First-principles data

* delafossite copper gallium oxide, Hg-for-Ga substitution, 25% Hg substitution: r²SCAN (remark: doubtful: the moment doesn't fit the electron count, so bands are partly filled on this k-mesh) total magnetic moment per cell 0.776 Bohr magnetons, largest atomic spin magnetic moment 0.123 Bohr magnetons
* tialite (aluminium titanate), Sn-for-Al substitution, 1-in-12 replacement: r2SCAN-L (remark: doubtful) total magnetic moment per cell 1 Bohr magnetons
* triclinic iron dititanate (space group No. 2), neutral O-site vacancy (next to 1 Fe and 3 Ti), supercell size: 32 atoms: r2SCAN+rVV10 total magnetic moment per cell 0.000 Bohr magnetons, largest atomic spin magnetic moment 3.605 Bohr magnetons
* tetragonal lithium silver aluminum selenide (LiAgAl2Se4) (space group No. 82), neutral Ag antisite on the Al site (site 1 of 2), supercell size: 32 atoms: GGA-PBEsol (remark: doubtful: the moment doesn't fit the electron count, so bands are partly filled on this k-mesh) total magnetic moment per cell 1.323 Bohr magnetons, largest atomic spin magnetic moment 0.163 Bohr magnetons
* trigonal Al2In2NP3 (space group No. 156), neutral N-site vacancy, supercell size: 32 atoms: r²SCAN (remark: doubtful: the moment doesn't fit the electron count, so bands are partly filled on this k-mesh) total magnetic moment per cell 0.778 Bohr magnetons, largest atomic spin magnetic moment 0.034 Bohr magnetons
* hexagonal MoWSSe3 (space group No. 187), Nb-for-Mo substitution, 1-in-6 replacement: r²SCAN (remark: doubtful) total magnetic moment per cell 0.000 Bohr magnetons, largest atomic spin magnetic moment 0.000 Bohr magnetons
* zinc-blende AlP (space group F-43m), Pd substituting for Al, 1 in 27: r²SCAN (remark: doubtful: the moment doesn't fit the electron count, so bands are partly filled on this k-mesh) total magnetic moment per cell 1.25 Bohr magnetons, largest atomic spin magnetic moment 0.314 Bohr magnetons
* trigonal Cd6S4SeTe (space group No. 156), neutral Cd-site vacancy (site 1 of 6), supercell size: 36 atoms: DFT-LDA (remark: doubtful: the moment doesn't fit the electron count, so bands are partly filled on this k-mesh) total magnetic moment per cell 1.036 Bohr magnetons, largest atomic spin magnetic moment 0.235 Bohr magnetons
* cubic boron arsenide (space group No. 216), Au-for-B substitution, 1-in-27 replacement: WC total magnetic moment per cell 0.000 Bohr magnetons, largest atomic spin magnetic moment 0.000 Bohr magnetons
* trigonal Pb3Mg3P2TeO14 (space group No. 150), Si-for-P substitution, 1-in-4 replacement: WC total magnetic moment per cell 0.917 Bohr magnetons, largest atomic spin magnetic moment 0.085 Bohr magnetons
* monoclinic TaRbP2O8 (space group No. 12), F-for-O substitution (site 2 of 3), 1-in-24 replacement: GGA-PBEsol total magnetic moment per cell 1 Bohr magnetons, largest atomic spin magnetic moment 0.167 Bohr magnetons
* La2NiO4 (space group Cmce), Ba substituting for La, 12.5% Ba: PBE0 total magnetic moment per cell 7 Bohr magnetons, largest atomic spin magnetic moment 1.619 Bohr magnetons
* monoclinic Li8TeSe3O16 (space group No. 3), neutral Li-site vacancy (site 3 of 5), supercell size: 28 atoms: mTASK total magnetic moment per cell 1 Bohr magnetons
* KLiBr2 (space group Cmcm), neutral Br vacancy (4-fold site), 32-atom cell: MGGAC total magnetic moment per cell 1 Bohr magnetons, largest atomic spin magnetic moment 0.008 Bohr magnetons
* trigonal potassium indium tungstate (space group No. 164), neutral H at an interstitial site, supercell size: 36 atoms: MS-PBEl total magnetic moment per cell 1 Bohr magnetons
* orthorhombic barium lutetium oxide (Ba2Lu2O5) (space group No. 46), neutral Ba-site vacancy, supercell size: 36 atoms: WC (remark: doubtful) total magnetic moment per cell 0.330 Bohr magnetons, largest atomic spin magnetic moment 0.091 Bohr magnetons